DFT results

Q: What does PBEsol give for SnCo [Pm-3m]?
A: The a-axis lattice constant is 3.104 Å, the crystal density is 9.868 g/cm^3, the average distance from each atom to its closest neighbor is 2.688 Å and the mean nearest-neighbour (NN) distance of cobalt for a coordination number of 8 is 2.688 Å.

Q: What does r2SCAN give for P substituting for S in ZrS [P4/nmm] (1 in 16)?
A: The D(E) averaged from about 0.4 eV below to about 0.4 eV above EF is 0.565 states/eV per atom.

Task: estimate the rev-vdW-DF2 result for a V_Br⁰ center in tetragonal BiOBr (24-atom simulation cell) (remark: doubtful: the moment doesn't fit the electron count, so bands are partly filled on this k-mesh).
Answer: net μ_spin per cell 0.629 μB and maximum atom-resolved spin moment 0.044 μB

Q: What does r2SCAN give for a H_i⁰ center in WSi2C3 [P3m1] (24-atom simulation cell)?
A: The greatest distance moved by any host atom is 0.190 Å.

Q: What does HSE06 give for the ZnMoZrHf (110) surface [P4mm] (film thickness 11.9 Å)?
A: The theoretical electronic band gap is 0.00 eV.

Task: estimate the PBEsol+SOC result for a V_W⁰ center in WCl4 [C2/m] (40-atom simulation cell) (remark: doubtful).
Answer: net μ_spin per cell 0.322 μB, maximum atom-resolved spin moment 0.075 μB and magnitude of the largest atomic orbital magnetic moment 0.006 μB

Task: estimate the r2SCAN result for a Mn_Cu center (site 2 of 3) in Cu5PdY6 [Cmmm] (1/15 substitution).
Answer: ΔE_sub 0.69 eV

Q: What does PBEsol give for a Cu_Ga⁰ center (site 3 of 3) in Ga4Cu3IrSr2 [P-4m2] (30-atom host supercell, chemical potentials taken from the elemental phases)?
A: The formation energy is 1.30 eV.

Q: What does r2SCAN+SOC give for the Cu3Au-type Pt3Ti (311) surface (film thickness 7.1 Å)?
A: The D(E) averaged from about 0.2 eV below to about 0.2 eV above EF is 0.671 states/eV per atom.

Task: estimate the r2SCAN result for ScLuLa2O6 [P3m1].
Answer: theoretical electronic band gap 3.99 eV

Q: What does rMS-RPBEl give for Cu8Ir [I4/mmm] (remark: doubtful: it includes the strain energy of another functional's geometry)?
A: The formation enthalpy is 0.05 eV per atom.

Task: estimate the r2SCAN+rVV10 result for OsWMoTe4 [P-1] (remark: doubtful: it includes the strain energy of another functional's geometry).
Answer: formation enthalpy -0.21 eV per atom

Q: What does PBEsol give for a Hg_Al center (next to 5 Al, 2 Rh and 2 Ti) in Al8CuRhTi2 [P4/mmm] (1/16 substitution)?
A: The D(E) averaged from about 0.4 eV below to about 0.4 eV above EF is 0.543 states/eV per atom.

Task: estimate the PBEsol result for a film, in (001) orientation, of Au3Y2La3 (approximately 11 Å thick, indexed in the unit cell of the ordered structure).
Answer: a-axis lattice constant 3.702 Å, lattice parameter b 5.322 Å, average distance from each atom to its closest neighbor 2.974 Å and thickness t measured between outermost atomic centres 9.840 Å

Q: What does r2SCAN give for AuCoIr2La6 [R3]?
A: The a-axis lattice constant is 7.239 Å and the lattice constant c is 20.08 Å.

Q: What does PBEsol give for Mn substituting for V in VRh [P4/mmm] (1 in 16)?
A: The D(E) averaged from about 0.4 eV below to about 0.4 eV above EF is 1.024 states/eV per atom.

Task: estimate the PBEsol+SOC result for a Ni_Zn center in ilmenite-type TiZnO3 (25% Ni substitution).
Answer: net μ_spin per cell 1.996 μB, maximum atom-resolved spin moment 1.515 μB and magnitude of the largest atomic orbital magnetic moment 0.149 μB

Q: What does r2SCAN+D3(BJ) give for a two-dimensional (2D) nanosheet of InAgP2Se6 [P-31c] (4-layer slab)?
A: The ionisation energy is 5.62 eV.

Task: estimate the HSE06 result for AmP [Fm-3m].
Answer: magnetic moment per atom 3.00 μB per atom

Task: estimate the r2SCAN result for Au4Sr2Ge3As [P-4m2].
Answer: D(E) averaged from about 0.4 eV below to about 0.4 eV above EF 0.363 states/eV per atom

Q: What does rev-vdW-DF2 give for a two-dimensional (2D) nanosheet of HfSeH2 [R-3m] (2-layer slab)?
A: The CBM depth below vacuum is 4.77 eV.

Q: What does PBEsol give for an In_Si center in Gd2Si2O7 [C2/m] (1/6 substitution)?
A: The net μ_spin per cell is 41 μB and the maximum atom-resolved spin moment is 6.832 μB.

Task: estimate the TM result for Sn3Ru8FeSc6 [P-31m] (distant pair).
Answer: D(E) averaged from about 0.4 eV below to about 0.4 eV above EF 0.639 states/eV per atom, spin polarization P close to the Fermi level -9.31 %, net μ_spin per cell 4.859 μB and maximum atom-resolved spin moment 2.327 μB

Task: estimate the PBEsol result for AlGa5Sc2 [Pbam].
Answer: D(E) averaged from about 0.4 eV below to about 0.4 eV above EF 0.366 states/eV per atom

Task: estimate the mBEEF result for a neutral Sn-on-S antisite (site 3 of 7) in Pb4Sn3S7 [Imm2] (28-atom cell, from the pure elements) (remark: doubtful: it includes the strain energy of another functional's geometry).
Answer: formation energy 2.50 eV

Task: estimate the rVV10 result for a La_Ta center (site 2 of 2) in 4H(b)-TaSe2 (1/12 substitution).
Answer: a-axis lattice constant 3.593 Å, lattice constant c 25.31 Å, mean dopant-site bond length (CN = 6) 2.944 Å and relative change in volume per atom 4.462 %

Task: estimate the r2SCAN result for a neutral Ba vacancy (site 3 of 3) in Ba3MgTaNbO9 [P3m1] (30-atom cell).
Answer: net μ_spin per cell 2 μB and maximum atom-resolved spin moment 0.386 μB

Q: What does r2SCAN give for A15 AlV3?
A: The a-axis lattice constant is 4.786 Å, the crystal density is 5.447 g/cm^3, the average distance from each atom to its closest neighbor is 2.464 Å and the mean nearest-neighbour (NN) distance of aluminum for a coordination number of 12 is 2.676 Å.
Experiment gives AlV3 (Pm-3n) a = 4.829 Å (A15).

Task: estimate the PET-OMAD-S+D3(BJ) (machine-learned potential) result for ScAsS4 [P-1].
Answer: Hill shear modulus 21.00 GPa, VRH-averaged elastic modulus E 51.52 GPa, maximum zone-centre phonon frequency ω_max of the modelled cell 445.3 cm⁻¹ and Voigt-Reuss-Hill Poisson ratio ν_VRH 0.226

Task: estimate the LDA result for Br substituting for Se (2-fold site) in a sheet of SbGaSe2Te (1 in 8) (remark: doubtful).
Answer: workfunction 5.31 eV

Task: estimate the HSE06 result for a V_S⁰ center (next to 3 Al and 1 Zn) in Al5ZnS8 [I-4m2] (28-atom simulation cell).
Answer: D(E) averaged from about 0.4 eV below to about 0.4 eV above EF 0.136 states/eV per atom

Q: What does HSE06 give for AuCs3O [P63/mmc]?
A: The theoretical lowest direct band-gap energy E_dir is 2.430 eV.